DFT results

With LAK on r²SCAN geometries, we obtain for an In atom (bonded to 6 O at 2.03 to 2.28 Å) in amorphous In-Ga oxide (In:Ga = 2:1) (defect-free, quenched sample 8) (remark: such values missed their lab check, which had only other elements; a learned potential made the glass) a C_Q(¹¹⁵In) of -239 MHz. Calculations on Au on Al's site in wurtzite AlN (P63mc) (net spin 1 μB at charge -1 and 0 μB at charge -2) with DD-r²SCAN (remark: such values missed their lab check) yield a vertical optical emission energy, conduction band to defect, charge -1 before capture of 2.65 eV, an optical ionization energy (vertical) for electron detrapping from charge -2 of 4.09 eV, a classical (Franck-Condon) emission energy for radiative hole capture at charge -2 of 2.56 eV and a vertical photoionization energy for hole emission from charge state -1 of 4.00 eV. Calculations on the band of the antisymmetric N-H stretch of weakly hydrogen-bonded NH2 bonded to Hf and Si (the higher in wavenumber of 2 such; one mode per cell) at the reacting site after the step N-H* + N-Hf(NH2)3* → (N)2Hf(NH2)2* + NH3 (earlier: HfCl4 binds at N-H and loses Cl as HCl, then NH3 replaces the grafted group's Cl with NH2, releasing HCl (three times)) on β-Si$_{3}$N$_{4}$(0001) with surface densities of 6.0 nm⁻² for NH$_{2}$ and 6.0 nm⁻² for NH (1.5 nm² cell) with r²SCAN+rVV10 (remark: such values missed their lab check in r2SCAN+rVV10; the product may have lower forms; rough for a hydrogen-bonded group) yield a ν$_{anh}$ (Morse estimate) of 3396 cm⁻¹. Calculations on an added N atom (bonded to 4 Zn at 1.88 to 1.93 Å; 2.1 Å into the amorphous InGaZn4O7 from the interface) at an O vacancy with added N (charge -1; 2.1 Å into the amorphous InGaZn4O7 from the interface) in a stack of non-crystalline Al$_{2}$O$_{3}$ layer over a non-crystalline InGaZn$_{4}$O$_{7}$ underlayer with PBEsol ΔSCF on HSE06 geometries (remark: atoms' shifts narrowly missed their lab check; one small model of the interface) yield a N 1s core-level binding energy referenced to the a-InGaZn$_{4}$O$_{7}$ VBM (calibrated against one experimental line) of 394.44 eV.